{"compound": "the reaction HCOOH* → HCO* + OH* on Rh(111) precovered with 1.3 (Cp) per nm²", "system": "1.57 nm² cell", "method": "r2SCAN+rVV10//rev-vdW-DF2", "remark": "the same calculation in rev-vdW-DF2 missed its lab check on clean surfaces' barriers; any barrier to entering the layer is left out; the slab's lower magnetic state isn't used", "energy of the transition state relative to the gas-phase reactant [eV]": -0.67}